Computed values

| Crystal | System | Method | Remark | Result |
|---|---|---|---|---|
| amorphous InGaZnO4 with a low mass density of 5.53 g cm⁻³ | O atom (bonded to 1 Ga and 2 Zn; 2.94 Å from the defect) at interstitial H (charge +1; as a hydroxyl; nearest metals Zn at 2.5 Å, In at 2.6 Å, Zn at 2.6 Å, Ga at 2.7 Å and Zn at 2.9 Å) | r²SCAN | not checked against measurements; a learned potential made the glass; the structure isn't a minimum in HSE06; includes a lasting rearrangement of the glass; without the cell's charged background, about 0.2 eV higher per unit of positive charge; with the core hole its sign may differ | initial-state O 1s binding energy relative to the average for oxygen in the defect-free film -0.25 eV; initial-state O 1s core-level binding energy shift relative to the same atom in the defect-free structure 0.32 eV |
| Ru(0001) whose terrace holds 1.0 O atoms per nm² | etch step *RuO + *O → RuO2(g) (the Ru is an adatom, and takes O from the terrace), 1.01 nm² surface cell | RPBE//r2SCAN+rVV10 | not checked against measurements; a structure isn't fully relaxed | surface reaction energy before product desorption 0.37 eV; ΔE_r to the lowest-energy adsorbed product found 0.28 eV |